DFT results

| formula | space group | method | average Bader volume of La [Å³] | average Bader volume of Ga [Å³] | average Bader volume of O [Å³] |
|---|---|---|---|---|---|
| lanthanum gallium oxide La4Ga2O | I4/mmm | r²SCAN | 26.0 | 38.7 | 13.2 |